DFT results

Calculations on a 2D sheet of CdI2-type cobalt(II) bromide (2 layers) with HSE12 yield an electron affinity of 3.50 eV.